{"compound": "BaRh2Zn2", "space_group": "I4/mmm", "system": "(100) surface, 4.5 Å film", "method": "r²SCAN+SOC", "theoretical band gap [eV]": 0.00}